{"formula": "reaction Ru(dmpd)2* → Ru(CH3C(CH)CHC(CH2)CH3)(dmpd)* + H* on Ru(0001) precovered with 7.5 O per nm²", "case": "1.59 nm² cell, dmpd: 2,4-dimethylpentadienyl", "xc": "rev-vdW-DF2", "remark": "this method missed its lab check on clean surfaces' barriers", "activation barrier from the adsorbed reactant [eV]": 0.33, "energy of the transition state less that on the clean surface, both relative to the gas [eV]": 0.44}
{"formula": "reaction Ti(cyclo[CCHCHCHCH])(Cp)* → Ti(Cp)* + cyclo[CCHCHCHCH]* on Si/Ti-terminated C54-TiSi2(131) (axes a < b < c)", "xc": "rev-vdW-DF2", "remark": "this method missed its lab check; an adsorbate's ring lies on the surface, and has nearly left its metal; the saddle has no imaginary mode on a rigid slab", "activation barrier from the adsorbed reactant [eV]": 0.58}
{"formula": "entrance-channel complex of the gas-phase WO(CH₃O)₂F₂ + CH₃OH → WO(CH₃O)₃F + HF protolysis", "case": "S = 0", "xc": "ωB97X-D3(BJ)", "H-F distance (bond that the reaction forms) [Å]": 2.27, "H-F Mayer bond order (bond that the reaction forms)": 0.00}
{"formula": "a single W adatom at a close-packed step of Pt(100)", "xc": "transition-state theory on r²SCAN+rVV10", "remark": "this method missed its lab check on barriers; the adatom is metastable, as it's lower once it enters or rearranges the surface; the program warned about an electronic state; the prefactor is assumed, and may be tenfold off", "rate per path of descending the step by exchange (25 °C) [s⁻¹]": 5.5e+09, "rate per path of descending the step by exchange (100 °C) [s⁻¹]": 2e+10, "rate per path of descending the step by exchange (250 °C) [s⁻¹]": 8.7e+10}